Calculated properties

PtAl<sub>2</sub> in Fm-3m, no. 225, P interstitial migration, at rest P takes a site of Pt and pushes that atom out by PBEsol on rescaled r2SCAN geometries (remark: not checked against measurements; the lowest interstitial has a host atom off its site, which may take a high barrier to reach; in the undisturbed crystal it would dissolve less, bind to vacancies much more strongly and perhaps move faster; reaching this path from the most stable site may cost more) => migration barrier for diffusion in three dimensions (without zero-point energy) 2.13 eV, migration barrier for diffusion in three dimensions (with zero-point energy from r2SCAN) 2.12 eV